crystal & system & method & remark & result \\
\hline
isolated slab with 8 metal-atom layers built from bulk ferroelectric Pca21 ZrO2 in the (011) orientation & polarization along c, NH substituted for O on both surfaces, 3 per surface per 38 Å² cell & r²SCAN+rVV10 & not checked against measurements; sensitive to the arrangement of H; the k-mesh can miss a band edge & χ (bulk CBM, P⁻ surface) 1.14 eV \\
freestanding polar orthorhombic (Pmn2_1) HfO2 (010) slab with 6 cation layers & reference cell for hkl: 3.4 × 5.1 × 3.8 Å, adsorbate loading per face: 1 H2O per 26 Å² & r²SCAN+rVV10 & not checked against measurements; sensitive to the arrangement of H; the k-mesh can miss a band edge & mean electron affinity χ of the two faces, referenced to the bulk conduction band minimum 1.98 eV \\
slab model of the tetragonal Hf0.5Zr0.5O2 (101) surface (P42/nmc, free-standing, 5 cation layers) & indices defined for lattice constants 3.6, 3.6, 5.2 Å, hafnium and zirconium occupying alternate planes, double-sided adsorption with 3 H2O per side in a 45 Å² cell & one-shot HSE06 on r²SCAN+rVV10 orbitals and geometries & not checked against measurements; it may have no barrier to the lower form; sensitive to the arrangement of H; only metastable; the k-mesh can miss a band edge & lower-vacuum-level-side electron affinity 0.96 eV \\